Simulation summary

C2H4 adsorbed on the bare a-InGaZnO4 surface (a = amorphous), molecular adsorption, coverage 0.86 nm⁻²; r2SCAN+rVV10 (remark: one small patch, and a learned potential made the glass; a bond of the surface opens); closest bonding distance of adsorbate C to surface Ga 1.95 Å; closest bonding distance of adsorbate C to surface O 1.41 Å; largest Δd(C-C) on adsorption 0.206 Å; largest change in carbon-hydrogen bond length on adsorption 0.020 Å
CO adsorbed at a hydroxylated β-Ga2O3(010) surface with 5.8 singly coordinated and 5.8 bridging OH per nm², molecular adsorption, coverage 0.73 nm⁻²; r2SCAN+rVV10; closest bonding distance of adsorbate C to surface Ga 2.43 Å; largest change in carbon-oxygen bond length on adsorption -0.001 Å